formula, case, method, ¹⁷O hyperfine coupling (A_xx + A_yy + A_zz)/3 [MHz], electron–nuclear dipolar coupling constant T for ¹⁷O (A∥ = A_iso + 2T) [MHz], ¹⁷O C_Q [MHz], ∫(ρ↑ − ρ↓) dV over the atom's Voronoi cell [electrons]
m-zirconium(IV) oxide, "Nb_Zr-Ga_Zr associate, charge -1, spin 1/2, about C1 symmetry, nucleus: O with 3 Zr at 2.15 to 2.27 Å and 1 Nb at 2.19 Å, 2.19 Å from the atom with the most spin", DD-PBE0 on HSE06 geometries, 1.44, -3.87, -1.10, 0.036